Crystal	Space group	Theory	Volume per atom [Å³ per atom]
MgSn$_{5}$O$_{6}$	Pm, monoclinic	PBE+D3(BJ)	17